Computed values

InGa3AlN5 (space group R3m, #160), +1.6% biaxial strain in the (0001) plane
functional: HSE06
remark: without LO-TO splitting
ω_max(Γ): 784 cm^-1

IrAsTe (space group Pmn21, #31), -1% biaxial strain in the (100) plane
functional: PBEsol
remark: without LO-TO splitting
ω_max(Γ): 278 cm^-1

NaBiHf2O6 (space group R3, #146)
functional: SevenNet-0 (machine-learned potential)
remark: without LO-TO splitting
ω_max(Γ): 759 cm^-1

CdZn4SeTe4 (space group Imm2, #44)
functional: PBEsol
remark: without LO-TO splitting
ω_max(Γ): 214 cm^-1

FeB2 (iron diboride) (space group Pmmn, #59)
functional: PET-OMat-S (machine-learned potential)
remark: without LO-TO splitting
ω_max(Γ): 887 cm^-1

Cs2TlCl3 (space group Immm, #71), -1.5% biaxial strain in the (001) plane
functional: r2SCAN
remark: without LO-TO splitting
ω_max(Γ): 138 cm^-1

CaNiCuSi2 (space group I-4m2, #119)
functional: PBEsol
remark: without LO-TO splitting
ω_max(Γ): 374 cm^-1

MnCoNi4 (space group Pmm2, #25), at 20 GPa
functional: PBEsol
remark: without LO-TO splitting
ω_max(Γ): 343 cm^-1

LiAgGa2S4 (space group I-4, #82)
functional: PET-MAD-S 1.6 (machine-learned potential)
remark: without LO-TO splitting
ω_max(Γ): 357 cm^-1

HfTiP (space group P-62m)
functional: PBEsol
remark: without LO-TO splitting
ω_max(Γ): 454 cm^-1

chalcopyrite copper gallium ditelluride (space group I-42d, #122), +0.75% uniaxial strain along [001]
functional: r2SCAN
remark: without LO-TO splitting
ω_max(Γ): 205 cm^-1

Sn7Sb (space group I-42m, #121)
functional: PBEsol
remark: without LO-TO splitting
ω_max(Γ): 137 cm^-1

Ni6In2N (space group Fm-3m, #225)
functional: SOGGA
remark: without LO-TO splitting
ω_max(Γ): 581 cm^-1

SrCu4P2 (space group R-3m, #166)
functional: PET-OMat-S (machine-learned potential)
remark: without LO-TO splitting
ω_max(Γ): 299 cm^-1

InGaAl4N6 (space group P3m1, #156)
functional: PET-MAD-S 1.6 (machine-learned potential)
remark: without LO-TO splitting
ω_max(Γ): 818 cm^-1

In3Al2P2Sb3 (space group R3m, #160), +3% uniaxial strain along [1-100], other dimensions held
functional: PET-OMat-S (machine-learned potential)
remark: without LO-TO splitting
ω_max(Γ): 394 cm^-1

Ga2N (space group I41/amd, #141)
functional: r2SCAN
remark: without LO-TO splitting
ω_max(Γ): 612 cm^-1

HfAg5 (space group P4/mmm, #123)
functional: MACE-MPA-0 (machine-learned potential)
remark: without LO-TO splitting
ω_max(Γ): 146 cm^-1

W3TaGeSi7 (space group P4mm, #99)
functional: PBEsol
remark: without LO-TO splitting
ω_max(Γ): 444 cm^-1

In3Al2N3P2 (space group R3m), on the lattice of Ga3Al2N3P2
functional: r2SCAN
remark: without LO-TO splitting
ω_max(Γ): 856 cm^-1

K2InF5 (space group P4/mmm, #123)
functional: PET-MAD-S 1.6 (machine-learned potential)
remark: without LO-TO splitting
ω_max(Γ): 591 cm^-1

Mn2CSb (space group P63/mmc, #194), on the lattice of Nb2CSb
functional: SevenNet-0 (machine-learned potential)
remark: without LO-TO splitting
ω_max(Γ): 325 cm^-1

stannite-type copper manganese tin sulfide, +1% biaxial strain in the (110) plane
functional: PET-OMat-S (machine-learned potential)
remark: without LO-TO splitting
ω_max(Γ): 312 cm^-1

WC-type ZrS (space group P-6m2), -1% biaxial strain in the (10-10) plane
functional: HSE06
remark: without LO-TO splitting
ω_max(Γ): 344 cm^-1